Simulation summary

Task: estimate the r²SCAN+rVV10 result for Rb₂LiUSe₄ (space group P2/m, no. 10).
Answer: sizes of spin moments (with spin-orbit coupling, U) 1.19 μB

Task: estimate the r²SCAN result for LaCoIrGe₂ (space group I4̄m2, no. 119).
Answer: sizes of spin moments (with spin-orbit coupling, Co) 1.27 μB

Q: What does r²SCAN+U give for Li2UCl6 (space group P-31m)?
A: The sizes of spin moments (with spin-orbit coupling, U) is 1.78 μB and the net spin moment (with spin-orbit coupling) is 1.90 μB per formula unit.

Q: What does r²SCAN give for Cs₂CrPu₃O₁₂ (space group R3̄m, no. 166)?
A: The sizes of spin moments (with spin-orbit coupling, Cr) is 2.16 μB and the net spin moment (with spin-orbit coupling) is 7.73 μB per formula unit.

Task: estimate the r²SCAN+U result for Co₂FeSnO₆ (space group R3, no. 146).
Answer: sizes of spin moments (with spin-orbit coupling, Fe) 3.97 μB and net spin moment (with spin-orbit coupling) 2.00 μB per formula unit

Q: What does r²SCAN+rVV10 give for Cs2TaI6 (space group Fm-3m)?
A: The sizes of spin moments (with spin-orbit coupling, Ta) is 0.68 μB and the net spin moment (with spin-orbit coupling) is 0.98 μB per formula unit.

Q: What does r²SCAN give for FeIr₅ (space group P6̄2m, no. 189)?
A: The sizes of spin moments (with spin-orbit coupling, Fe) is 3.18 μB.

Q: What does r²SCAN+U+rVV10 give for FrTi2Br7 (space group P21/m)?
A: The sizes of spin moments (with spin-orbit coupling, Ti) is 0.84 μB.

Q: What does r²SCAN give for Ti₄BBi₂ (space group I4/mcm, no. 140)?
A: The sizes of spin moments (with spin-orbit coupling, Ti) is 0.46 μB.

Q: What does r²SCAN+U+rVV10 give for rhombohedral CrI₃?
A: The sizes of spin moments (with spin-orbit coupling, Cr) is 3.20 μB and the net spin moment (with spin-orbit coupling) is 3.02 μB per formula unit.

Task: estimate the r²SCAN+U+rVV10 result for V₂WI₁₂ (space group C2/m, no. 12).
Answer: sizes of spin moments (with spin-orbit coupling, V) 2.04 μB, sizes of spin moments (with spin-orbit coupling, W) 1.54 μB, sizes of spin moments (with spin-orbit coupling, I) 0.11 μB and net spin moment (with spin-orbit coupling) 4.73 μB per formula unit

Q: What does r²SCAN give for AgHg(CO₃)₂ (space group C2/c, no. 15)?
A: The sizes of spin moments (with spin-orbit coupling, Ag) is 0.32 μB.

Task: estimate the r²SCAN result for MgNbNiIr (space group F-43m).
Answer: sizes of spin moments (with spin-orbit coupling, Ni) 0.81 μB

Q: What does r²SCAN give for CuUO₄ (space group P2₁/c, no. 14)?
A: The sizes of spin moments (with spin-orbit coupling, Cu) is 0.64 μB.

Q: What does r²SCAN+U give for Ra2MnGe2O7 (space group P-421m)?
A: The sizes of spin moments (with spin-orbit coupling, Mn) is 4.09 μB.

Task: estimate the r²SCAN result for MgZrAu₂ (space group P4/mmm, no. 123).
Answer: sizes of spin moments (with spin-orbit coupling, Zr) 0.45 μB and net spin moment (with spin-orbit coupling) 0.72 μB per formula unit

Task: estimate the r²SCAN+rVV10 result for MnSn₃Te₄ (space group Cmmm, no. 65).
Answer: sizes of spin moments (with spin-orbit coupling, Mn) 4.48 μB

Q: What does r²SCAN give for Ta₂Ni₃Si (space group R3̄m, no. 166)?
A: The sizes of spin moments (with spin-orbit coupling, Ta) is 0.43 μB, the sizes of spin moments (with spin-orbit coupling, Ni) is 0.56 μB and the net spin moment (with spin-orbit coupling) is 2.77 μB per formula unit.

Task: estimate the r²SCAN result for Rb₂Ba₂NpO₆ (space group C2/m, no. 12).
Answer: sizes of spin moments (with spin-orbit coupling, Np) 0.95 μB and net spin moment (with spin-orbit coupling) 0.95 μB per formula unit

Q: What does r²SCAN give for Ba₃Pu₂MoO₉ (space group P2/m, no. 10)?
A: The sizes of spin moments (with spin-orbit coupling, Pu) is 3.41 μB and the net spin moment (with spin-orbit coupling) is 9.67 μB per formula unit.

Task: estimate the r²SCAN+rVV10 result for K3Y2USe6 (space group C2/m).
Answer: sizes of spin moments (with spin-orbit coupling, U) 2.56 μB and net spin moment (with spin-orbit coupling) 2.88 μB per formula unit

Task: estimate the r²SCAN+rVV10 result for Li₂UTe₃ (space group C2/m, no. 12).
Answer: sizes of spin moments (with spin-orbit coupling, U) 2.05 μB and net spin moment (with spin-orbit coupling) 1.92 μB per formula unit

Task: estimate the r²SCAN result for FeRhPt₂ (space group P4/mmm, no. 123).
Answer: sizes of spin moments (with spin-orbit coupling, Fe) 3.50 μB, sizes of spin moments (with spin-orbit coupling, Rh) 0.65 μB, sizes of spin moments (with spin-orbit coupling, Pt) 0.33 μB and net spin moment (with spin-orbit coupling) 4.64 μB per formula unit

Q: What does r²SCAN+U give for SrMnTaO₅ (space group C2/c, no. 15)?
A: The sizes of spin moments (with spin-orbit coupling, Mn) is 3.20 μB.